Simulation summary

We ran PBEsol on molybdenum substituted for silicon at the coincidence interface between silicon-terminated CoSi₂(111) and beta-Si₃N₄(0001) (interfacial solute density of one atom per 0.49 nm², 4:1 surface cells in coincidence at 0°, Si₃N₄ side strained by -1.2% and -1.2%) (remark: not checked against measurements; an idealized interface, with no sites tried inside the Si3N4; depends on the coverage, as the cell is narrow) and found that its lowest segregation energy, referenced to a substitutional site in bulk CoSi₂ (negative values favour segregation) is -0.11 eV.